{"compound": "CsAmNb2O7", "space_group": "Pmc21", "method": "r2SCAN", "formation energy [eV atom⁻¹]": -2.96}
{"compound": "Au3 La4 Ni1", "space_group": "Pmm2, no. 25", "method": "r2SCAN", "formation energy [eV atom⁻¹]": -0.72}
{"compound": "Ir2 Sb2 Ta1 Y1", "space_group": "Pmn21, no. 31", "method": "r2SCAN", "formation energy [eV atom⁻¹]": -0.87}
{"compound": "V6ZnGa", "space_group": "Amm2", "method": "r2SCAN", "formation energy [eV atom⁻¹]": -0.13}
{"compound": "K3Gd(C2O4)3·3H2O", "space_group": "P-1, no. 2", "method": "r²SCAN+rVV10", "formation energy [eV atom⁻¹]": -1.62}
{"compound": "Mo2 O4 Zn1", "space_group": "P1, no. 1", "method": "r²SCAN+U", "formation energy [eV atom⁻¹]": -1.84}
{"compound": "Ag5 Au5 Cu2", "space_group": "C2/m, no. 12", "method": "r2SCAN", "formation energy [eV atom⁻¹]": -0.02}
{"compound": "Ba4 O12 Pu3 Zn1", "space_group": "P-1, no. 2", "method": "r2SCAN", "formation energy [eV atom⁻¹]": -3.03}
{"compound": "CuCoO3", "space_group": "R-3", "method": "r²SCAN+U", "formation energy [eV atom⁻¹]": -0.85}
{"compound": "Ca2 F1 P1", "space_group": "Pmmn, no. 59", "method": "r2SCAN", "formation energy [eV atom⁻¹]": -2.41}
{"compound": "Cl8 Cs2 Hg2 Pd1", "space_group": "C2/m, no. 12", "method": "r²SCAN+rVV10", "formation energy [eV atom⁻¹]": -1.34}
{"compound": "Am2 O6 Ta1 V1", "space_group": "P21/c, no. 14", "method": "r²SCAN+U", "formation energy [eV atom⁻¹]": -3.13}